DFT results

orthorhombic Pca21 HfO₂ in which Al takes 12.5% of the metal sites by filling one adjacent metal plane after another normal to the a axis and 3.12% of the O atoms are removed to balance the charge, stress-free, Hf28Al4O62 cell
functional: r2SCAN+rVV10
remark: not checked against measurements; uncertain, as one strain is very soft
Hill bulk modulus: 180 GPa
Hill shear modulus: 90 GPa

polar orthorhombic (Pca21) Hf0.5Zr0.5O2 with Ti on 9.38% of the cation sites, stress-free, one quasi-random Zr15Hf14Ti3O64 cell
functional: HSE
remark: not checked against measurements
Hill bulk modulus: 178 GPa
Hill shear modulus: 99 GPa

polar orthorhombic (Pca21) ZrO2 with Te on 6.25% of the cation sites, stress-free, one quasi-random Zr30Te2O64 cell
functional: r²SCAN
remark: not checked against measurements
Hill bulk modulus: 195 GPa
Hill shear modulus: 101 GPa

tetragonal (P42/nmc) HfO₂ co-doped with 12.5 at.% Sc and 12.5 at.% Nb (cation basis), stress-free, one quasi-random Hf24Sc4Nb4O64 cell
functional: r2SCAN+rVV10
remark: not checked against measurements; the tetragonal cell is distorted, and is tetragonal only on average
Hill bulk modulus: 186 GPa
Hill shear modulus: 39 GPa

lanthanum-doped HfO₂ in the polar Pca2_1 phase, La on 18.8% of cation sites with compensating V_O on 4.69% of O sites, stress-free, one quasi-random Hf26La6O61 cell
functional: GGA-PBEsol
remark: not checked against measurements; the polar phase is strongly distorted
Hill bulk modulus: 184 GPa
Hill shear modulus: 81 GPa

Al,Ta-codoped polar orthorhombic Hf₀.₅Zr₀.₅O₂ (Pca2₁) with 6.25% Al and 6.25% Ta on the cation sites, stress-free, one quasi-random Hf14Zr14Al2Ta2O64 cell
functional: r²SCAN
remark: not checked against measurements
Hill bulk modulus: 188 GPa
Hill shear modulus: 101 GPa

yttrium and phosphorus co-doped HfO₂, monoclinic P21/c polymorph, 9.38% and 9.38% of cation sites respectively, stress-free, one quasi-random Hf26Y3P3O64 cell
functional: r2SCAN+rVV10
remark: not checked against measurements
Hill bulk modulus: 162 GPa
Hill shear modulus: 76 GPa

barium and niobium co-doped HfO₂, monoclinic P21/c polymorph, 3.12% and 6.25% of cation sites respectively, stress-free, one quasi-random Hf29Nb2BaO64 cell
functional: r2SCAN+rVV10
remark: not checked against measurements
Hill bulk modulus: 176 GPa
Hill shear modulus: 98 GPa

strontium-doped Hf₀.₇₅Zr₀.₂₅O₂ in the polar Pca2_1 phase, Sr on 3.12% of cation sites with compensating V_O on 1.56% of O sites, stress-free, one quasi-random Hf23Zr8SrO63 cell
functional: GGA-PBEsol
remark: not checked against measurements
Hill bulk modulus: 207 GPa
Hill shear modulus: 103 GPa

HfO₂ (polar orthorhombic, Pca2_1) co-doped with La on 3.12% and Al on 3.12% of cation sites, with charge-compensating vacancies on 1.56% of the O sublattice, stress-free, one quasi-random Hf30LaAlO63 cell
functional: HSE
remark: not checked against measurements
Hill bulk modulus: 200 GPa
Hill shear modulus: 109 GPa

tetragonal (P42/nmc) ZrO₂ co-doped with 3.12 at.% Ca and 6.25 at.% Ta (cation basis), stress-free, one quasi-random Zr29Ta2CaO64 cell
functional: r2SCAN+rVV10
remark: not checked against measurements
Hill bulk modulus: 184 GPa
Hill shear modulus: 60 GPa

Al/F co-substituted polar orthorhombic ZrO₂, Al at 3.12% of the cation sublattice and F at 1.56% of the anion sublattice, stress-free, one quasi-random Zr31AlO63F cell
functional: r2SCAN+rVV10
remark: not checked against measurements
Hill bulk modulus: 204 GPa
Hill shear modulus: 105 GPa

polar orthorhombic (Pca21) ZrO2 with Y on 6.25% of the cation sites, Si on 3.12% of the cation sites and compensating vacancies on 1.56% of the O sites, stress-free, one quasi-random Zr29Y2SiO63 cell
functional: r²SCAN
remark: not checked against measurements
Hill bulk modulus: 192 GPa
Hill shear modulus: 88 GPa

cerium-doped ZrO₂ in the polar Pca2_1 phase, Ce on 12.5% of cation sites, stress-free, one quasi-random Zr28Ce4O64 cell
functional: LDA
remark: not checked against measurements
Hill bulk modulus: 224 GPa
Hill shear modulus: 100 GPa

tellurium-doped Hf₀.₅Zr₀.₅O₂ in the polar Pca2_1 phase, Te on 6.25% of cation sites, stress-free, one quasi-random Hf15Zr15Te2O64 cell
functional: LDA
remark: not checked against measurements
Hill bulk modulus: 224 GPa
Hill shear modulus: 110 GPa

cadmium-doped HfO₂ in the polar Pca2_1 phase, Cd on 3.12% of cation sites with compensating V_O on 1.56% of O sites, stress-free, one quasi-random Hf31CdO63 cell
functional: r2SCAN+rVV10
remark: not checked against measurements
Hill bulk modulus: 223 GPa
Hill shear modulus: 113 GPa

polar orthorhombic (Pca21) HfO2 with Sc on 12.5% of the cation sites and F on 6.25% of the anion sites, stress-free, one quasi-random Hf28Sc4O60F4 cell
functional: LDA
remark: not checked against measurements
Hill bulk modulus: 228 GPa
Hill shear modulus: 113 GPa

cadmium-doped Hf₀.₅Zr₀.₅O₂ in the polar Pca2_1 phase, Cd on 3.12% of cation sites with compensating V_O on 1.56% of O sites, stress-free, one quasi-random Zr16Hf15CdO63 cell
functional: r2SCAN+rVV10
remark: not checked against measurements
Hill bulk modulus: 216 GPa
Hill shear modulus: 107 GPa

Ga/F co-substituted polar orthorhombic ZrO₂, Ga at 3.12% of the cation sublattice and F at 1.56% of the anion sublattice, stress-free, one quasi-random Zr31GaO63F cell
functional: LDA
remark: not checked against measurements
Hill bulk modulus: 218 GPa
Hill shear modulus: 105 GPa

tin-doped Hf₀.₅Zr₀.₅O₂ in the polar Pca2_1 phase, Sn on 18.8% of cation sites, stress-free, one quasi-random Hf13Zr13Sn6O64 cell
functional: r²SCAN
remark: not checked against measurements; uncertain, as one strain is very soft
Hill bulk modulus: 133 GPa
Hill shear modulus: 91 GPa

Gd,Ta-codoped polar orthorhombic ZrO₂ (Pca2₁) with 12.5% Gd and 12.5% Ta on the cation sites, stress-free, one quasi-random Zr24Gd4Ta4O64 cell
functional: HSE
remark: not checked against measurements; uncertain, as one strain is very soft
Hill bulk modulus: 148 GPa
Hill shear modulus: 89 GPa

HfO₂ (polar orthorhombic, Pca2_1) co-doped with Al on 12.5% and Ti on 6.25% of cation sites, with charge-compensating vacancies on 3.12% of the O sublattice, stress-free, one quasi-random Hf26Al4Ti2O62 cell
functional: HSE
remark: not checked against measurements; the polar phase is strongly distorted; uncertain, as one strain is very soft
Hill bulk modulus: 138 GPa
Hill shear modulus: 60 GPa

polar orthorhombic (Pca21) ZrO2, stress-free
functional: GGA-PBEsol
remark: not checked against measurements
Hill bulk modulus: 208 GPa
Hill shear modulus: 104 GPa

Sc/F co-substituted polar orthorhombic ZrO₂, Sc at 6.25% of the cation sublattice and F at 3.12% of the anion sublattice, stress-free, one quasi-random Zr30Sc2O62F2 cell
functional: HSE
remark: not checked against measurements
Hill bulk modulus: 203 GPa
Hill shear modulus: 106 GPa